Calculated properties

* CsAuS in Cmcm: r2SCAN average volume per atom 34.0 Å³ per atom